Computed values

Calculations on cubic ZrPbO₃ (Pm-3m, No. 221) with DFT (PBE) yield a calculated bandgap of 2.3 eV.
Calculations on Ga₅PAs₄ (R3m, No. 160) (+1.5% biaxial strain in the (0001) plane, other dimensions held) with HSE03 yield a calculated bandgap of 1.1 eV. In experiments on GaP0.2As0.8 (alloy, F-43m), the band gap is 1.67 eV (polycrystal, 1e+17 carriers per cm³, 300 K, direct, electroreflectance).